rev-vdW-DF2 predicts that CHC(C)OH adsorbed on Rh(211) has a net Bader charge of the adsorbate of -0.41 e, a ΔWF on adsorption, 1.07 nm² per adsorbate of -0.15 eV and a highest adsorbate normal-mode frequency (harmonic approximation) of 3416 cm^-1. HSE06 predicts that interstitial titanium in wurtzite gallium mononitride (charge +1, spin 3/2, about C3v symmetry, nucleus: Ga with 4 N at 1.94 to 1.95 Å, 5.63 Å from the atom with the most spin, mean of 3 alike) (remark: the ground state is unsure; the isotropic part lacks core polarization) has a smallest-magnitude principal value of the ⁶⁹Ga hyperfine tensor of 2.74 MHz, a ⁶⁹Ga principal hyperfine coupling constant (second largest in magnitude) of 2.77 MHz and a ⁶⁹Ga principal hyperfine coupling constant (largest in magnitude) of 3.17 MHz. r²SCAN predicts that an O atom (bonded to 2 In and 1 Zn; 3.08 Å from the defect) at interstitial H (charge -1; as H on metal; nearest metals In at 1.7 Å, Ga at 1.9 Å, Zn at 2.9 Å, Ga at 3.0 Å and Ga at 3.2 Å) in non-crystalline In–Ga–Zn oxide with [In]:[Ga]:[Zn] = 3:1:2 (remark: such values missed their lab check; a learned potential made the glass; usually not the lowest form at this charge) has an oxygen-17 quadrupolar coupling C_Q of 4.30 MHz and an electric field gradient asymmetry parameter of 0.19. rev-vdW-DF2 predicts that cyclo[CCCHCHCH] adsorbed on Al-terminated RuAl(100) precovered with 5.6 Cl per nm² (1.07 nm² cell) (remark: this method missed its lab check on clean surfaces; the layer rearranges into a higher form than its reference, and a lower one may exist; the search may have missed a lower arrangement of the layer) has a formation energy ΔEf with respect to gaseous CH4 and H2 of 5.98 eV and an adsorption energy difference from the bare surface (positive if weaker) of 0.47 eV. CCSD(T)//ωB97X-D3(BJ) predicts that gaseous NiH (name: nickel monohydride) (remark: not checked against measurements; a ground state's spin is unsure) has an adiabatic electron affinity EA_ad of 0.43 eV and an anion vertical detachment energy of 0.52 eV. scalar-relativistic r²SCAN predicts that an isolated pair of neutral Al and Ti atoms (lowest electronic state found) has an energy of the second-lowest electron configuration found relative to the lowest at r = 0.35 Å of 0.96 eV, an energy of the second-lowest electron configuration found relative to the lowest at r = 0.6 Å of 0.88 eV, an energy of the second-lowest electron configuration found relative to the lowest at r = 0.8 Å of 0.06 eV, an energy of the second-lowest electron configuration found relative to the lowest at r = 0.9 Å of 0.61 eV, an energy of the second-lowest electron configuration found relative to the lowest at r = 1 Å of 0.02 eV and an energy of the second-lowest electron configuration found relative to the lowest at r = 1.1 Å of 0.14 eV. PBEsol gives tetragonal ZrO2 in P42/nmc with Ge on 6.25% of cation sites, dopants filling adjacent cation planes in sequence, normal to b of the polar phase (unstrained Zr30Ge2O64 supercell) (remark: not checked against measurements) a ⟨ε∞⟩ of 5.53. HSE06-D3(BJ) on r²SCAN+rVV10 geometries predicts that the AbbA BcA stacking configuration of the parallel HfSe2-on-GaSe bilayer (site letters run upward, cations lowercase and anions uppercase, layers constrained to equal in-plane lattice constants) (remark: not checked against measurements) has an electrostatic potential difference (vacuum above minus vacuum below) of -26.8 mV.